Calculated properties

wurtzite ZnO (P63mc), Cr on Zn's site, charge +1, spin 3/2, about Cs symmetry, nucleus: Zn with 4 O at 1.95 to 2.03 Å, 3.29 Å from the atom with the most spin, mean of 2 alike by r2SCAN on HSE06 geometries (remark: the isotropic part lacks core polarization) → isotropic ⁶⁷Zn hyperfine coupling a 3.72 MHz, axial ⁶⁷Zn hyperfine coupling b (A∥ = a + 2b) 0.20 MHz